DFT results

We ran PBEsol on HSE06 geometries on an N dangling bond (backed by two Si) (charge +1; 3.5 Å into the amorphous Si3N4 from the interface at the metal face (0001) of Al0.25Ga0.75N; nearest its centre are N at 0.0 Å, N at 1.6 Å and Si at 1.7 Å) in a stack of Si3N4 on polar-face Al0.25Ga0.75N (remark: atoms' shifts narrowly missed their lab check; one small model of the interface) and found that its initial-state Si 2p binding-energy shift caused by the defect (one atom 3.1 Å from the defect's centre, the lower in value of 2 sorts there) is 0.39 eV, its initial-state Si 2p binding-energy shift caused by the defect (one atom 3.1 Å from the defect's centre, the higher in value of 2 sorts there) is 0.57 eV and its initial-state Si 2p binding-energy shift caused by the defect (one atom 3.4 Å from the defect's centre) is 0.22 eV.
When a Si dangling bond (backed by three Si, a centre of the Pb family) (charge -1; 0.3 Å into the Si from the interface; nearest its centre are Si at 0.0 Å, Si at 2.4 Å and Si at 2.4 Å) in a stack of SiO2 film on the Si(111) substrate is calculated with PBEsol on HSE06 geometries (remark: atoms' shifts narrowly missed their lab check; one small model of the interface), the initial-state Si 2p binding-energy shift caused by the defect (one atom 0.0 Å from the defect's centre) is -1.07 eV, the initial-state Si 2p binding-energy shift caused by the defect (mean over 3 atoms 2.4 Å from the defect's centre) is -0.50 eV, the initial-state Si 2p binding-energy shift caused by the defect (one atom 3.7 Å from the defect's centre) is -0.39 eV, the initial-state O 1s binding-energy shift caused by the defect (one atom 3.7 Å from the defect's centre) is -0.37 eV, the initial-state Si 2p binding-energy shift caused by the defect (mean over 3 atoms 3.8 Å from the defect's centre) is -0.39 eV and the initial-state Si 2p binding-energy shift caused by the defect (mean over 2 atoms 3.9 Å from the defect's centre) is -0.38 eV.
When a Si dangling bond (backed by two Si and one O) (charge 0; spin moment 1 μB; 0.5 Å into the Si from the Si/SiO2 interface at the channel's lower face; nearest its centre are Si at 0.0 Å, O at 1.6 Å and Si at 2.3 Å) in a stack of HfO2/SiO2/Si(001) is calculated with PBEsol on HSE06 geometries (remark: atoms' shifts narrowly missed their lab check; one small model of the interface), the initial-state Si 2p binding-energy shift caused by the defect (one atom 3.8 Å from the defect's centre) is 0.01 eV, the initial-state Si 2p binding-energy shift caused by the defect (mean over 2 atoms 3.9 Å from the defect's centre) is 0.00 eV, the initial-state Si 2p binding-energy shift caused by the defect (one atom 4.1 Å from the defect's centre) is 0.00 eV, the initial-state O 1s binding-energy shift caused by the defect (mean over 3 atoms 4.2 Å from the defect's centre) is 0.00 eV, the initial-state Si 2p binding-energy shift caused by the defect (one atom 4.2 Å from the defect's centre) is 0.01 eV and the initial-state Si 2p binding-energy shift caused by the defect (mean over 2 atoms 4.3 Å from the defect's centre) is 0.01 eV.
We ran PBEsol on HSE06 geometries on a Si dangling bond (backed by three Si) (charge +1; 1.0 Å into the Si from the interface; nearest its centre are Si at 0.0 Å, Si at 2.3 Å and Si at 2.3 Å) in a stack of Al2O3 film on the Si(001) substrate (remark: atoms' shifts narrowly missed their lab check; one small model of the interface) and found that its initial-state Si 2p binding-energy shift caused by the defect (mean over 2 atoms 3.5 Å from the defect's centre) is 0.36 eV, its initial-state Si 2p binding-energy shift caused by the defect (one atom 3.7 Å from the defect's centre) is 0.31 eV, its initial-state Si 2p binding-energy shift caused by the defect (mean over 2 atoms 4.0 Å from the defect's centre, the 3rd highest in value of 3 sorts there) is 0.30 eV, its initial-state Si 2p binding-energy shift caused by the defect (one atom 4.0 Å from the defect's centre, the 2nd highest in value of 3 sorts there) is 0.37 eV, its initial-state Si 2p binding-energy shift caused by the defect (one atom 4.0 Å from the defect's centre, the highest in value of 3 sorts there) is 0.43 eV and its initial-state O 1s binding-energy shift caused by the defect (one atom 4.1 Å from the defect's centre) is 0.39 eV.